Computed values

Within DD-r2SCANH with spin-orbit coupling, monoclinic BiHgO2I in C2/c, No. 15 is found to have a DD-r²SCANH E_g(min. direct) − E_g(fundamental) of 0.07 eV.
cubic BaSnO3 was studied in DD-r2SCANH with spin-orbit coupling, where its DD-r²SCANH E_g(min. direct) − E_g(fundamental) equals 0.38 eV.
Within DD-r2SCANH with spin-orbit coupling, orthorhombic Sr2NiH4 in Pnma, No. 62 is found to have a DD-r²SCANH E_g(min. direct) − E_g(fundamental) of 0.16 eV.
Within DD-r2SCANH, cubic Ca2C in Fm-3m, No. 225 is found to have a DD-r²SCANH E_g(min. direct) − E_g(fundamental) of 0.00 eV.
monoclinic Rb3ZnP2H in Cm, No. 8 was studied in DD-r2SCANH with spin-orbit coupling, where its DD-r²SCANH E_g(min. direct) − E_g(fundamental) equals 0.17 eV.
Within DD-r2SCANH, Mg3Sc2Si3O12 in I-42d is found to have a DD-r²SCANH E_g(min. direct) − E_g(fundamental) of 0.02 eV.
trigonal PbGaTaO6 in P312, No. 149 was studied in DD-r2SCANH with spin-orbit coupling, where its DD-r²SCANH E_g(min. direct) − E_g(fundamental) equals 0.05 eV.
monoclinic TlZnPO4 in P2_1, No. 4 was studied in DD-r2SCANH with spin-orbit coupling, where its DD-r²SCANH E_g(min. direct) − E_g(fundamental) equals 0.15 eV.
Within DD-r2SCANH with spin-orbit coupling, hexagonal LuAlO3 in P6_3/mmc, No. 194 is found to have a DD-r²SCANH E_g(min. direct) − E_g(fundamental) of 0.38 eV.
Within DD-r2SCANH with spin-orbit coupling, tetragonal RbCa2BrF4 in P4mm, No. 99 is found to have a DD-r²SCANH E_g(min. direct) − E_g(fundamental) of 0.05 eV.
cristobalite-like GeSe2 in I-42d, No. 122 was studied in DD-r2SCANH with spin-orbit coupling, where its DD-r²SCANH E_g(min. direct) − E_g(fundamental) equals 0.36 eV.
Within DD-r2SCANH with spin-orbit coupling, orthorhombic Li3AuO2 in Ibam, No. 72 is found to have a DD-r²SCANH E_g(min. direct) − E_g(fundamental) of 0.23 eV.
trigonal Sr2(SO4)2·H2O in P3_121, No. 152 was studied in DD-r2SCANH with spin-orbit coupling, where its DD-r²SCANH E_g(min. direct) − E_g(fundamental) equals 0.00 eV.
Within DD-r2SCANH with spin-orbit coupling, rhombohedral K3CuC4 in R-3m, No. 166 is found to have a DD-r²SCANH E_g(min. direct) − E_g(fundamental) of 0.12 eV.
Within DD-r2SCANH with spin-orbit coupling, monoclinic RbPO3 in P2_1/c, No. 14 is found to have a DD-r²SCANH E_g(min. direct) − E_g(fundamental) of 0.00 eV.
Within DD-r2SCANH with spin-orbit coupling, orthorhombic CuScS2 in Pnma, No. 62 is found to have a DD-r²SCANH E_g(min. direct) − E_g(fundamental) of 0.21 eV.